UO2(SO4) in C2/m was studied in r²SCAN+rVV10 (remark: with spin-orbit coupling), where its formation energy with respect to competing phases equals 45 meV per atom. Cs$_2$Ba$_4$Sc$_{20}$Hf$_2$Ge$_6$N$_{17}$ in I4/mmm was studied in DFT (r2SCAN), where its formation energy with respect to competing phases equals 88 meV per atom, its cohesive energy per atom equals 5.68 eV/atom and its DOS(E$_F$) equals 0.21 per eV per atom. PdPtIn2 in Fm-3m was studied in DFT (r2SCAN) (remark: with spin-orbit coupling), where its formation energy with respect to competing phases equals 65 meV per atom. Ca$_{15}$Ge$_9$O$_{32}$ in P1 was studied in DFT (r2SCAN), where its formation energy with respect to competing phases equals 32 meV per atom and its cohesive energy per atom equals 5.50 eV/atom. Within DFT (r2SCAN), SnO in Pca2$_1$ (remark: with spin-orbit coupling) is found to have a formation energy with respect to competing phases of 51 meV per atom. Within DFT (r2SCAN), ZrZn$_3$ in Pm$\bar{3}$m is found to have a formation energy with respect to competing phases of 40 meV per atom and a DOS(E$_F$) of 0.62 per eV per atom. Within r²SCAN+rVV10, CdAl$_2$GeAs$_4$ in I$\bar{4}$ is found to have a formation energy with respect to competing phases of 31 meV per atom. AgAl$_4$O$_7$ in C2/m was studied in DFT (r2SCAN), where its formation energy with respect to competing phases equals 70 meV per atom. Cu3Sn in P4/nmm was studied in DFT (r2SCAN), where its formation energy with respect to competing phases equals 114 meV per atom and its DOS(E$_F$) equals 0.38 per eV per atom. TiRe4Si in Cmmm was studied in DFT (r2SCAN), where its formation energy with respect to competing phases equals 4 meV per atom. Hf$_5$Sn$_2$B$_8$ in P$\bar{3}$m1 was studied in DFT (r2SCAN) (remark: with spin-orbit coupling), where its formation energy with respect to competing phases equals 51 meV per atom. Within r²SCAN+rVV10, Sr$_5$Bi$_2$Te$_2$ in P2$_1$/c is found to have a formation energy with respect to competing phases of 24 meV per atom. Zr$_2$CuAu$_3$In$_2$ in P$\bar{4}$m2 was studied in hybrid DFT (HSE06) (remark: with spin-orbit coupling), where its formation energy with respect to competing phases equals 40 meV per atom. Sc$_3$IrV$_4$O$_{16}$ in C2/m was studied in r²SCAN+U, where its formation energy with respect to competing phases equals 24 meV per atom. Within DFT (r2SCAN), Heusler ScPd$_2$Sn in Fm$\bar{3}$m is found to have a formation energy with respect to competing phases of -36 meV per atom and a DOS(E$_F$) of 0.42 per eV per atom. Within r²SCAN+rVV10, KPbCl3 in Pnma is found to have a formation energy with respect to competing phases of 33 meV per atom. Within r²SCAN+rVV10, Pb$_{17}$BiTi$_6$O$_{36}$ in Cm is found to have a formation energy with respect to competing phases of 118 meV per atom. Within HSEsol, Pb$_7$PdAl$_{16}$Se$_{16}$S$_{16}$ in C2 (remark: with spin-orbit coupling) is found to have a formation energy with respect to competing phases of 43 meV per atom. Nb5VO15 in Cc was studied in DFT (r2SCAN), where its formation energy with respect to competing phases equals 23 meV per atom. Within DFT (r2SCAN), CaHg$_2$O$_2$ in Cmc2$_1$ is found to have a formation energy with respect to competing phases of 28 meV per atom. Within DFT (r2SCAN), Ca9In2O12 in P1 is found to have a formation energy with respect to competing phases of 49 meV per atom. Cs$_2$PbC$_{14}$Bi$_6$ in P1 was studied in r²SCAN+rVV10 (remark: with spin-orbit coupling), where its formation energy with respect to competing phases equals 74 meV per atom. Li$_3$LaPt$_2$In$_2$ in R$\bar{3}$m was studied in DFT (r2SCAN), where its formation energy with respect to competing phases equals 44 meV per atom and its DOS(E$_F$) equals 0.53 per eV per atom. Na$_2$BiCu$_4$O$_8$ in Ibam was studied in DFT (r2SCAN), where its formation energy with respect to competing phases equals 38 meV per atom.